DFT results

1. AsPtSr (I4_1md): PBEsol formation energy per atom -1.02 eV atom⁻¹
2. Bi2S2Se (R3m): r²SCAN+D3(BJ) formation energy per atom -0.47 eV atom⁻¹
3. B2EuIr3 (P6/mmm): r2SCAN formation energy per atom -0.66 eV atom⁻¹
4. BaNiP2Rh (I-4m2): AM05 formation energy per atom -0.90 eV atom⁻¹
5. Mg4SnZnO6 (C2/m): r²SCAN+D3(BJ)-ATM formation energy per atom -2.28 eV atom⁻¹
6. C2ScTa (R3m): OFR2 formation energy per atom -0.46 eV atom⁻¹
7. ordered SrSe0.8Te0.2 (I4/m): HSE06 formation energy per atom -2.19 eV atom⁻¹
8. AlPt5 (Cmmm): r2SCAN formation energy per atom -0.49 eV atom⁻¹
9. AlTaTi (P4/nmm): r2SCAN formation energy per atom -0.13 eV atom⁻¹
10. Al4PtRu3 (Pmmm): optB86b-vdW (remark: doubtful: it includes the strain energy of another functional's geometry) formation energy per atom -0.79 eV atom⁻¹
11. Co4Ge2Ni3 (P-3m1): PBEsol formation energy per atom -0.11 eV atom⁻¹
12. Hg6S2Te3Se (Cm): HSE06 formation energy per atom -0.24 eV atom⁻¹
13. BGa3P4 (R3m): PBEsol formation energy per atom -0.23 eV atom⁻¹
14. ordered Ga0.625Al0.375As (Amm2): PET-OMAD-S (machine-learned potential) formation energy per atom -0.35 eV atom⁻¹
15. AuNaO2 (C2/m): PBEsol formation energy per atom -0.82 eV atom⁻¹
16. AuInSn2 (P4mm): r²SCAN+D3(BJ)-ATM formation energy per atom 0.04 eV atom⁻¹
17. Cu3Ni (P6_3/mmc): MS-B86bl (remark: doubtful: it includes the strain energy of another functional's geometry) formation energy per atom 0.04 eV atom⁻¹
18. C6MoSi4W (P3m1): TM formation energy per atom 0.08 eV atom⁻¹
19. CoCN2 (P63/mmc): r2SCAN (remark: doubtful: a missing or small moment may come from starting with too little spin, or none) formation energy per atom 0.19 eV atom⁻¹
20. CdGa2Pt2 (P-3m1): SCAN (remark: doubtful: it includes the strain energy of another functional's geometry) formation energy per atom -0.56 eV atom⁻¹
21. MoTi2 (I4/mmm): PET-OMAD-S (machine-learned potential) formation energy per atom -0.06 eV atom⁻¹
22. Be2Cd2STe3 (P-4m2): r2SCAN formation energy per atom -0.52 eV atom⁻¹
23. AlPS3 (C2/m): PET-OMAD-S+D3(BJ) (machine-learned potential) formation energy per atom -0.63 eV atom⁻¹
24. Bi4La3Y (Cmmm): HSE06 formation energy per atom -1.26 eV atom⁻¹